DFT results

GGA-PBE run on alpha-elemental bismuth (remark: doubtful) finished: N(E) within ~0.2 eV of EF = 0.078 states/eV per atom, intraband plasma energy for polarisation parallel to the c axis = 1.844 eV, ρ0λ averaged over transport directions = 85.96 10⁻¹⁶ Ω m², out-of-plane (c-axis) ρλ product = 112.1 10⁻¹⁶ Ω m²
GGA-PBE run on Au2InSbSn2 (P-4m2, no. 115) (remark: doubtful) finished: N(E) within ~0.2 eV of EF = 0.491 states/eV per atom
GGA-PBEsol run on TaNiAl2 (I-4m2), -4.5% uniaxial strain along [001] finished: N(E) within ~0.2 eV of EF = 0.760 states/eV per atom, average Fermi velocity = 3.091 10⁵ m/s
rSCAN run on Zr4AlPb (P-6m2) finished: N(E) within ~0.2 eV of EF = 0.787 states/eV per atom